DFT results

At the r2SCAN+SOC level, yttrium orthotantalate(100) surface (space group Pmn21) (10.6 Å film) (remark: doubtful: the cells may differ in a second way, such as a distortion that only some of them made, so their differences needn't come from the stated change) shows a surface energy of 0.81 J/m2.
At the DFT-r2SCAN level, In3PAs2(100) surface (space group I-4m2) (6.4 Å film) shows a surface energy of 0.66 J/m2.
At the DFT-PBEsol level, Ni3Co(11-20) surface (space group R-3m) (7.3 Å film) shows a surface energy of 2.79 J/m2.
According to r2SCAN+SOC, PdPt2Ti2(100) surface (space group P4/mbm) (10.9 Å film) (remark: doubtful: it includes the strain energy of another functional's geometry) has a surface energy of 2.30 J/m2.